Simulation summary

* ordered Mg0.25Hg0.75O (Cmmm, no. 65): SevenNet-l3i5 (machine-learned potential) Γ-point frequency of the computational cell's topmost phonon branch 400.3 cm^-1
* Cs2BaSrBi2 (P-4m2): optB88-vdW Γ-point frequency of the computational cell's topmost phonon branch 122.2 cm^-1, enthalpy of mixing ΔH_mix from the P4/nmm end members CsSrBi and CsBaBi 6.721 meV/atom
* yttrium(III) selenide (Fddd, no. 70): GGA-PBEsol Γ-point frequency of the computational cell's topmost phonon branch 226.3 cm^-1
* AgPbBrCl2 (Pm): HSE Γ-point frequency of the computational cell's topmost phonon branch 198.4 cm^-1, enthalpy of mixing ΔH_mix from the Pm end members AgPbBr3 and AgPbCl3 1.188 meV/atom
* lead(II) sulfide (F-43m, no. 216): WC Γ-point frequency of the computational cell's topmost phonon branch 224.2 cm^-1
* Cs2PbSb2Sn (Pm, no. 6): GGA-PBEsol Γ-point frequency of the computational cell's topmost phonon branch 153.9 cm^-1, enthalpy of mixing ΔH_mix from the P3m1 end members CsSnSb and CsPbSb 0.696 meV/atom
* Ag5Au (Pmmm, no. 47): EAM (force field) Γ-point frequency of the computational cell's topmost phonon branch 173.7 cm^-1
* Cd3S2Te (I-4m2): r²SCAN Γ-point frequency of the computational cell's topmost phonon branch 275.4 cm^-1
* ordered Sr0.5Ca0.5As (P-6m2, no. 187): HSE Γ-point frequency of the computational cell's topmost phonon branch 230.6 cm^-1
* Br5ClSTl2 (I4mm, no. 107): LDA Γ-point frequency of the computational cell's topmost phonon branch 320.1 cm^-1
* CMoV (P2/m, no. 10): PET-OMat-S (machine-learned potential) Γ-point frequency of the computational cell's topmost phonon branch 725.6 cm^-1, enthalpy of mixing ΔH_mix from the P-3m1 end members CV2 and CMo2 -11.93 meV/atom
* F7KLu2 (Cmmm, no. 65): GGA-PBEsol Γ-point frequency of the computational cell's topmost phonon branch 522.2 cm^-1